RPBE//r²SCAN+rVV10 gives the ligand transfer F* + AlCl(CH3)2 → Cl* + AlF(CH3)2, which hands Cl to a top In atom (originally bonded to 3 O and 3 F) on fluorinated bixbyite In2O3(111), with 3.4 F per nm² (1.78 nm² cell) (remark: r2SCAN+rVV10 missed its lab check on barriers; a higher saddle may lie on the way; a lower path may exist; the saddle may be that of another motion) a transition state energy with respect to the separated reactants of 0.12 eV and a reverse barrier from the adsorbed products of 1.38 eV.
PBEsol predicts that Mn_2 cluster on the bare buckled-dimer Si(100) surface in its p(2×2) cell (without surface reaction) (remark: the same calculation in r2SCAN+rVV10 missed its lab check; may include a change of the surface itself; an atom lies within the surface) has an E(heaped or upright) − E(flat-lying) of 0.54 eV.
r²SCAN+rVV10 on r²SCAN geometries predicts that the recoil ejection of ZnF from the surface of clean amorphous InGaZnO4 after replacing O with 2 F at 3.4 nm⁻² (kick along the outward normal to the group ZnF as a whole with ligands that it shared with its neighbours, which has 2 Zn-O, 2 Zn-F and 1 F-Ga bonds to the surface and whose Zn lies 1.20 Å below the highest atom, 1.16 nm² cell at 0 K) (remark: not checked against measurements; a learned potential made the glass) has a frozen-geometry removal energy E_rem of neutral ZnF of 9.00 eV.
HSE06 + one-dimensional multiphonon theory gives a gold atom occupying a zirconium lattice site in monoclinic ZrO2 (spin magnetic moments of 1 and 0 μB in charge states +2 and +1, respectively, metastable in charge state +1) (remark: the host also self-traps holes; such values missed their lab check badly, and real capture can be far faster) a hole capture cross-section σp at 300 K via direct multiphonon emission, defect charge q = +1 before capture of 9.5e-20 cm², a hole capture cross-section σp at 150 K via direct multiphonon emission, defect charge q = +1 before capture of 4e-21 cm², a hole capture cross-section σp at 450 K via direct multiphonon emission, defect charge q = +1 before capture of 4.7e-19 cm², a hole capture coefficient Cp at 300 K by direct multiphonon capture, initial charge state +1 of 6.1e-13 cm³/s and a thermal activation energy of σp near 300 K, hole capture by the defect in charge state +1 of 0.11 eV.
harmonic transition-state theory on r²SCAN+rVV10//rev-vdW-DF2 predicts that the reaction Zr(CH3CH(CH2)CH3)I3* → Zr(CH3C(CH2)CH3)I3* + H* on Al-terminated D023-ZrAl3(110) (remark: the same calculation in rev-vdW-DF2 missed its lab check on barriers; the barrier may be too low, as DFT didn't follow the whole path) has a decadic logarithm of the forward rate coefficient in s⁻¹ at 200 °C of 8.5, a decadic logarithm of the forward rate coefficient in s⁻¹ at 300 °C of 9.3, a decadic logarithm of the forward rate coefficient in s⁻¹ at 400 °C of 9.8 and a log10 of the reverse reaction rate per site in s⁻¹ at unit coverages and 300 °C of 8.8.
ωB97M-V/SMD//B3LYP-D4 with no outer waters predicts that the aqueous [VF2(OH)(H2O)3] complex (oct., spin mult. 3) has a vanadium–fluorine Wiberg bond order (WBO) of 0.51, a V–hydroxido Wiberg BO of 0.77, a lowest V–OH2 Wiberg bond index of 0.20 and a WBI_max(V–OH₂) of 0.27.
DD-PBE0 on HSE06 geometries gives Sb on N's site in wurtzite AlN (P63mc) (charge +1, spin 1/2, about C3v symmetry, nucleus: Al with 4 N at 1.85 to 1.95 Å and 1 Al at 2.61 Å, 4.73 Å from the atom with the most spin, mean of 3 alike) a Voronoi atomic spin population ρ of 0.007 electrons.
LDA predicts that monoclinic (P21/c) Hf0.5Zr0.5O2 with Sr on 3.12% of the cation sites and compensating vacancies on 1.56% of the O sites (clamped to the polar phase's (001) plane at 0% biaxial strain, in its own lowest orientation, one quasi-random Zr16Hf15SrO63 cell) (remark: not checked against measurements) has a film energy relative to the polar orthorhombic phase (Pca2_1) film of -24.9 meV per formula unit.
r²SCAN+rVV10//rev-vdW-DF2 predicts that the sublimation Al2(C9H14N2)2(Me)2(s) → Al2(C9H14N2)2(Me)2(g) (C9H14N2 has SMILES CC(C)(C)[N-]Cc1ccc[n-]1) (crystalline molecular solid, P21/c symmetry, primitive-cell Z = 4) (remark: the same calculation in rev-vdW-DF2 missed its lab check on differences between like compounds) has a sublimation energy excluding zero-point and thermal contributions of 145.8 kJ mol⁻¹ and a subl. enthalpy (298 K, ΔE_static − 2RT approximation) of 140.8 kJ mol⁻¹.
LAK on r²SCAN geometries predicts that a Zn atom (bonded to 5 O at 2.00 to 2.17 Å) in amorphous In-Ga-Zn oxide (In:Ga:Zn = 2:1:3) (defect-free, quenched sample 5) (remark: such values missed their lab check; a learned potential made the glass) has a ⁶⁷Zn quadrupolar coupling constant C_Q of 18.0 MHz.
r2SCAN gives a Ga atom (bonded to 4 O; 3.00 Å from the defect) (the lower in coupling of 2 such) at interstitial H (charge -1; as a hydroxyl; nearest metals Zn at 2.2 Å, Zn at 2.4 Å, Ga at 2.5 Å, Ga at 3.0 Å and Ga at 3.0 Å) in Ga-Zn-O in the amorphous phase (Ga:Zn at. ratio 1:1) (remark: such values missed their lab check; a learned potential made the glass; metals trap two of the electrons; includes a lasting rearrangement of the glass) a ⁷¹Ga quadrupolar coupling constant C_Q of 14.1 MHz and a ηQ of 0.47.
PBEsol ΔSCF on HSE06 geometries predicts that an Al atom (bonded to 4 O at 1.74 to 2.15 Å and 1 S at 2.35 Å; bonded to the added S; 3.3 Å into the amorphous Al2O3 from the interface) at an O vacancy with added S (charge +2; 5.6 Å into the amorphous Al2O3 from the interface) in a stack of amorphous InGaZnO4 with an amorphous Al2O3 overlayer (remark: atoms' shifts narrowly missed their lab check; one small model of the interface; includes a wider rearrangement of the stack; the frozen core made Al's shifts 12% off in test molecules) has an Al 2p binding energy shift relative to the average inside the defect-free amorphous Al2O3 of 0.74 eV, an initial-state component of the Al 2p binding-energy shift, referenced to the average peak position inside the pristine a-Al2O3 of 1.03 eV and a ΔBE(Al 2p), final-state component, w.r.t. avg. BE inside defect-free a-Al2O3 of -0.29 eV.
PBEsol ΔSCF on HSE06 geometries predicts that an O atom (bonded to 4 Al at 1.87 to 2.25 Å; 2.5 Å into the amorphous Al2O3 from the interface) in a stack of amorphous InGa3Zn2O8 with an amorphous Al2O3 overlayer (remark: atoms' shifts narrowly missed their lab check; one small model of the interface) has an O 1s core-level shift with respect to the mean binding energy in the a-Al2O3 interior of 0.91 eV, an initial-state shift ΔEB of the O 1s level relative to its mean in the interior of the amorphous Al2O3 of 1.19 eV and a final-state screening component of the O 1s XPS shift from the mean line in the bulk-like region of the amorphous Al2O3 of -0.28 eV.
r2SCAN predicts that an O atom (neighbours Ga at 1.86 Å (which has 4 O), Ga at 1.88 Å (3 O), Ga at 1.95 Å (5 O); 2.89 Å from the defect) at an O vacancy holding one H (charge 0; as H on metal; the missing O was bonded to 3 Ga; nearest metals Ga at 1.7 Å, Ga at 2.5 Å, Ga at 2.7 Å, Ga at 3.2 Å and Ga at 3.7 Å) in amorphous Ga2O3 (remark: a learned potential made the glass; this form is never the stable one in HSE06) has a s-channel spin population in the atom's projector augmented-wave sphere of 0.009 electrons and a p-orbital spin population in the atom's PAW sphere of 0.047 electrons.
HSE06 (partly with r²SCAN force constants) + T-matrix predicts that a tantalum atom occupying an aluminum lattice site in zinc blende AlAs (defect charge of +2) (remark: not checked against measurements; the defect's scattering is probably a little low; a charged defect's resonance can depend on the cell's size; from a small supercell, whose images affect the defect strongly) has a frequency of the lowest phonon-scattering resonance, sharp or broad, determined from scattering phase shifts of 2.0 THz.
r²SCAN-D4//ωB97X-D3(BJ) gives gaseous In(NH2)(NHtBu)2 (name: amidobis(tert-butylamido)indium) (remark: not checked against measurements) an ionization energy without geometry relaxation of 7.21 eV, an adiabatic ionization energy (AIE) of 7.03 eV, an electron affinity (adiabatic) of 0.79 eV and a vertical detachment energy of the anion of 1.47 eV.
RPBE//rev-vdW-DF2 predicts that the reaction H2O2* → 2 OH* on Rh(111) precovered with 2.5 Me-amd per nm² (1.57 nm² cell, Me-amd: N,N'-dimethylacetamidinate) (remark: any barrier to entering the layer is left out) has an energy of the activated complex relative to the reactant in the gas phase of 0.09 eV.
ωB97M-V/SMD//B3LYP-D4 gives the aqueous cleavage of the Si-O bond of Si(CH2CH2CF3)(OH)2-OSiH3 (a cluster model of a low-k film or a silane's monolayer) by water (3 further explicit waters, in pure water, an alternative to the lowest path found, associative path) (remark: this method missed its lab check) an overall free-energy barrier ΔG‡ (25 °C, largest climb from the reactants or any earlier minimum) of 103.9 kJ mol⁻¹.
PBEsol on r²SCAN geometries gives Ir substituting for Ta in amorphous Ta50N32O18 (sample mean, one value per site) (remark: not checked against measurements; a learned potential made the glass; only 1 site gave a value; sites were chosen for an easy hop of the host's atom) an excess activation energy of vacancy-mediated hopping over Ta's own (hop barrier difference less vacancy binding) of 0.13 eV.
HSE06 gives H at an interstitial site in amorphous In-Si-Zn oxide (In:Si:Zn = 3:1:2 at. ratio) (EF = E_CBM, μ = ½E(H2)) (remark: a learned potential made the glass; not checked against measurements) a σ(E_f) over sites, q = +1 of 0.30 eV and a site-to-site spread (1σ) in the formation energy of the -1 state with only the hydride counted for the -1 state of 0.41 eV.
r²SCAN on HSE06 geometries gives a complex of an yttrium atom occupying a titanium lattice site and an yttrium atom occupying a titanium lattice site in anatase TiO2 (I41/amd, no. 141) (charge -1, spin 1/2, about C1 symmetry, nucleus: Ti with 6 O at 1.80 to 2.25 Å, 2.25 Å from the atom with the most spin) (remark: in a test radical the isotropic part was over 25% off the all-electron value) a ⁴⁷Ti isotropic hyperfine coupling constant of 2.47 MHz and a dipolar hyperfine constant T for ⁴⁷Ti (A∥ = a_iso + 2T) of -0.11 MHz.
HSE06 gives B on Si's site next to Cl on C's site in 4H-SiC (P63mc) (4H polytype, charge +1, spin 1/2, on the hexagonal site of C and the quasi-cubic site of Si, about C1 symmetry, nucleus: C with 4 Si at 1.88 to 1.90 Å, 4.4 Å from the atom with the most spin) an A_iso(¹³C) of 24.1 MHz, an axial component b of the carbon-13 hyperfine tensor (A∥ = a + 2b) of 1.50 MHz, a Voronoi atomic spin population ρ of 0.016 electrons, a net s-electron spin within the atom's projector augmented-wave sphere of 0.003 electrons and a p-orbital spin population in the atom's PAW sphere of 0.008 electrons.
rev-vdW-DF2 predicts that an ordered monolayer of the carboxylic acid C12H22O2 (R-COOH → RCOO* + ½ H2, R = undec-10-enyl) on pristine (110) facet of Mo (1-molecule cell, 3.58 molecules/nm²) (remark: this kind of calculation missed its lab check; such tilts were far too large; a carboxylate has bent over, and binds through its carbon too) has a chain tilt angle from the surface normal of 52 degrees.
PBE0-D3(BJ)/SMD//B3LYP-D4 predicts that the oxidation of the Ge–Si bond in GeH3-SiH3 (a cluster model of SiGe) by aqueous H2O2 in the presence of F⁻ (3 additional explicit water molecules, 1 M preassociated etchant, stepwise oxidation) (remark: this method missed its lab check; the change with temperature is unreliable; ωB97M-V's barriers for Ge and SiGe are far above those from measured etch rates) has a log₁₀(k_TST/s⁻¹) per bond (80 °C, [preassociated etchant] = 1 M) of -2.4.
HSE06 on r²SCAN geometries gives an O atom (bonded to 4 In; 2.96 Å from the defect) at an O vacancy holding one H (charge +1; as H on metal; the missing O was bonded to 2 In and 2 Zn; nearest metals Zn at 2.2 Å, Zn at 2.3 Å, In at 2.3 Å, In at 2.6 Å and In at 3.0 Å) in amorphous In-Zn oxide (In:Zn = 2:1) (remark: such values missed their lab check; a learned potential made the glass; the sign means little, as η is near 1) a ¹⁷O quadrupolar coupling constant C_Q of -1.85 MHz.
HSE06-D3(BJ)//r²SCAN+rVV10 gives the reaction C3H8(g) → CH(CH3)2* + H* (dissociative adsorption; CH(CH3)2 goes to the Ga atom and H to the N atom) at two top atoms that face each other across a trough (bare Ga and bare N) on clean GaN(10-10) surface (1.32 nm² simulation cell) (remark: r2SCAN+rVV10 missed its lab check on barriers) an activation energy with respect to the adsorbed reactant of 0.83 eV, an ETS relative to separated reactants of 0.28 eV, a reverse activation energy of 1.47 eV and an energetic span of the reaction path (largest rise from any state to a later one) of 0.83 eV.
PBE0-D3(BJ)/SMD//B3LYP-D4 predicts that the aqueous cleavage of the Si-As bond of SiH2(OH)-AsH2 (a cluster model of arsenic-doped silicon) by HF with H3O⁺ (3 further explicit waters, etchant at 1 mol/L, its parts already together, associative path) (remark: this method missed its lab check; in ωB97M-V/SMD it lies below a neighboring minimum, so is no barrier from that side) has a ΔG(TS3, H transfer) vs. separated reactants at 25 °C of 29.5 kJ mol⁻¹.
harmonic transition-state theory on r²SCAN+rVV10//rev-vdW-DF2 gives CH2CH* → C2H2* + H* on Si-terminated ZrSi2(021) (c < a < b) (remark: the same calculation in rev-vdW-DF2 missed its lab check on barriers) a decadic logarithm of the forward rate coefficient in s⁻¹ at 200 °C of 4.1, a decadic logarithm of the forward rate coefficient in s⁻¹ at 300 °C of 5.6, a decadic logarithm of the forward rate coefficient in s⁻¹ at 400 °C of 6.6 and a log10 of the reverse reaction rate per site in s⁻¹ at unit coverages and 300 °C of 4.9.
transition-state theory on r²SCAN+rVV10 gives the reaction N2H4(g) → N2H3* + H* (dissociative adsorption; N2H3 goes to the In rest atom and H to the In adatom) at an adatom and the nearest rest atom (bare In and bare In) on clean In-adatom InN(0001)-(2×2) surface (1.30 nm² simulation cell) (remark: this method missed its lab check on barriers; its electronic state is in doubt) a log10 of the rate in s⁻¹ per unoccupied site for gas-phase reactant at 1 Torr crossing the barrier at 550 °C of 4.0 and a log10 of the rate in s⁻¹ per unoccupied site for gas-phase reactant at 1 Torr crossing the barrier at 700 °C of 3.7.
HSE06 on r²SCAN+rVV10 geometries predicts that the P21/c monoclinic phase of HfO2 with In dopants at 6.25% of cation sites and charge-neutralizing O vacancies at 1.56% of sites (-2% biaxial strain relative to the polar phase's (111) plane, lowest-energy orientation for this phase, one Hf30In2O63 SQS cell) (remark: not checked against measurements; the monoclinic phase is strongly distorted) has a film energy relative to the polar orthorhombic phase (Pca2_1) film of -24.7 meV per formula unit.
r2SCAN gives B on Ga's site next to interstitial H in zinc-blende GaAs (F-43m) (charge -1, C3v symmetry, local vibrational mode: the 4th highest of 4) a H→D isotope shift of the defect's harmonic vibrational frequency of -12.8 cm-1, a harmonic H/D frequency ratio with the defect's H replaced by D of 1.035 and a harmonic vibrational frequency shift on substituting ¹⁰B for the defect's ¹¹B of 15.7 cm-1.
r2SCAN gives Al at the coincidence interface of Ir(111) with Al-terminated α-Al2O3(0001) (minimum-energy site, areal solute density 1/0.77 nm⁻², commensurate 3:1 surface cells, θ = 30°, ε(Al2O3) = -1.1%, -1.1%) (remark: an idealized interface, with no sites tried inside the Al2O3) a distance between the aluminum solute and its closest oxygen neighbor of 1.82 angstrom, a distance between the aluminum solute and its closest iridium neighbor of 2.46 angstrom, a Q_Bader(Al solute) of 2.46 e and a Voronoi cell volume of the Al solute of 9.9 Å³.